{"compound": "fluorinated monoclinic HfO2(-111) surface with 18.3 F atoms per nm²", "system": "one impact of a neutral 25 eV Ar atom, incident along the normal, aimed at a point 0.1 Å from the middle of the widest gap between the top atoms, on a line that passes 1.73 Å from F 1.0 Å above the top and 1.85 Å from F 0.3 Å above the top, slab at 0 K", "method": "PBEsol molecular dynamics", "remark": "not checked against measurements; one trajectory, not a mean", "Ar kinetic energy after reflection [eV]": 8.14, "ratio of outgoing to incoming kinetic energy for scattered argon [%]": 32.6}
{"compound": "Cl-Si(100)(2×1) with one Si-Cl bond on each dimer atom", "system": "one impact of a neutral 35 eV Ar atom, incident along the normal, aimed at a point 0.1 Å from the highest Si atom, on a line that passes 0.75 Å from Cl 1.9 Å above the top and 0.10 Å from Si at the top, slab at 0 K", "method": "r2SCAN molecular dynamics", "remark": "not checked against measurements; one trajectory, not a mean", "Ar kinetic energy after reflection [eV]": 1.31, "ratio of outgoing to incoming kinetic energy for scattered argon [%]": 3.8, "exit angle of the scattered Ar from the surface normal [deg]": 24, "angular deflection of the scattered argon from its initial direction [deg]": 156}